Pd$_2$TlPb$_3$ [Fmm2, No. 42] by r2SCAN meta-GGA → shear modulus 21 GPa, Young's modulus 57 GPa
Sc$_2$Co$_{12}$Ge$_7$ [P-6, No. 174] by r2SCAN meta-GGA → shear modulus 61 GPa, Young's modulus 160 GPa
BaPd$_2$S$_4$ [P2$_1$/m, No. 11] by r2SCAN meta-GGA → shear modulus 12 GPa, Young's modulus 33 GPa
inverse perovskite Pr$_3$InN by r2SCAN meta-GGA → shear modulus 54 GPa, Young's modulus 131 GPa